Simulation summary

(111)-oriented bixbyite In2O3 hydroxylated to 3.4 bridging OH per nm² and then covered with 1.1 adsorbed HCl per nm², 1.78 nm² supercell by r2SCAN+rVV10 (remark: a rebuilt layer, which a real surface needn't reach; from a provisional projection) → back-bond strength as mean ICOHP before modification, O–In bonds that stay intact at surface O bonding to 1 added H -4.17 eV, post-modification mean ICOHP of surviving back bonds to In at surface O bonded to 1 added H -2.54 eV
H-covered InP(110) at a coverage of 12.2 H atoms/nm², starting from the clean surface, 1.47 nm² supercell by r2SCAN+rVV10 (remark: a rebuilt layer, which a real surface needn't reach; from a provisional projection) → average ICOHP per intact P–In backbond prior to modification, for raised surface P coordinated to 3 added H -5.07 eV, ICOHP_avg of retained P–In back bonds following the modification step (lifted surface P coordinated by 3 introduced H) -3.23 eV